First-principles data

With r2SCAN meta-GGA, we obtain for the Σ65 (740)[001] symmetric tilt grain boundary in fcc Al (remark: not checked against measurements) a work of separation of 1.65 J/m².